First-principles data

## wurtzite aluminum nitride in P6₃mc, pair made of Sc incorporated on the Al sublattice and the N self-interstitial (Sc_Al–Nᵢ), charge +1, spin 1, about Cs symmetry, nucleus: Al with 4 N at 1.86 to 1.90 Å, 4.34 Å from the atom with the most spin, mean of 2 alike
HSE06 results
remark: the isotropic part lacks core polarization
principal ²⁷Al hyperfine value (smallest in size): 2.67 MHz
principal ²⁷Al hyperfine value (middle in size): 2.72 MHz
principal ²⁷Al hyperfine value (largest in size): 4.27 MHz